Formula & Case & Method & Remark & Mean ICOHP in the starting surface of the silicon–silicon back bonds that remain intact, surface Si subsequently bonded to 1 added F [eV] & Mean ICOHP of remaining silicon–silicon back bonds after the modification at surface Si attached to 1 added F [eV] \\
\hline
OH-terminated Si(111) face (OH:Si = 1:1 in the top layer) after 7.8 OH per nm² are replaced by F & in-plane supercell area: 1.15 nm2 & r²SCAN+rVV10 & from a provisional projection & -5.62 & -5.70 \\